DFT results

HSE06 gives a (010) slab of ordered Cd0.75Zn0.25S0.75Se0.25 in Cm (4.1 Å film) a γ_surf of 0.27 J m-2.
HSE06 gives a (010) slab of ordered In1.5Al0.5NAs in Cm (9.1 Å film) (remark: doubtful: it includes the strain energy of another functional's geometry) a γ_surf of 0.25 J m-2.
PET-OMat-S (machine-learned potential) predicts that a (11-20) slab of La4Zn3Ga intermetallic in R-3m (5.2 Å film) has a γ_surf of 0.68 J m-2.
r2SCAN predicts that a (101) slab of tetragonal scheelite VBiO4 (4.7 Å film) has a γ_surf of 0.30 J m-2.
BLYP predicts that a (010) slab of V4Cr3 intermetallic in Cm (7.2 Å film) (remark: doubtful: it includes the strain energy of another functional's geometry) has a γ_surf of 2.59 J m-2.
HSE06 predicts that a (101) slab of U2SbN2 in I4/mmm (7.3 Å film) (remark: doubtful: it includes the strain energy of another functional's geometry) has a γ_surf of 1.05 J m-2.
PBEsol predicts that a (100) slab of erbium osmium silicide ErOs2Si2 in I4/mmm (4.1 Å film) has a γ_surf of 2.42 J m-2.
PBEsol gives a (100) slab of Co3Cu4 intermetallic in I4mm (6.2 Å film) a γ_surf of 2.29 J m-2.
PBEsol predicts that a (11-20) slab of vanadium ruthenium germanide V2Ru3Ge2 in R3m (6.2 Å film) has a γ_surf of 2.30 J m-2.
PBEsol predicts that a (11-20) slab of cesium bromide CsBr3 in R-3m (9.6 Å film) has a γ_surf of 0.08 J m-2.
PET-OMat-S (machine-learned potential) predicts that a (100) slab of ordered CdSe0.5Te0.5 in P4/nmm (8.3 Å film) has a γ_surf of -0.03 J m-2.
r2SCAN gives a (100) slab of FePd2Cu intermetallic in I4/mmm (7.8 Å film) a γ_surf of 1.88 J m-2.
r2SCAN predicts that a (11-20) slab of manganese molybdenum phosphide MnMoP2 in P6_3/mmc (8.0 Å film) (remark: doubtful: the cell isn't fully relaxed) has a γ_surf of 1.95 J m-2.
r2SCAN+rVV10 predicts that a (010) slab of barium copper chromium telluride BaCuCrTe3 in P2_1/m (10.5 Å film) (remark: doubtful: it includes the strain energy of another functional's geometry) has a γ_surf of 0.68 J m-2.
PET-OMAD-S (machine-learned potential) gives a (10-10) slab of Ga3Bi intermetallic in P6_3/mmc (17.1 Å film) a γ_surf of 0.34 J m-2.
MACE-MPA-0 (machine-learned potential) gives the (100) surface of In3Ga2Sb5 in I-4m2 (4.5 Å film) a γ_surf of 0.34 J m-2.